* CuV2S4 [Fd-3m]: PBEsol maximum magnetic moment on an individual atom 0.90 μB, μ_0M_s 0.00 T, magnitude of the spin polarisation P at the Fermi energy 0.00 %, energy by which FM order is favored over the best competing order -47 meV per magnetic atom
* CuB2O4 [I-42d]: r2SCAN+U (remark: the magnetic order is undecided) maximum magnetic moment on an individual atom 0.73 μB, μ_0M_s 0.13 T, energy by which FM order is favored over the best competing order -3 meV per magnetic atom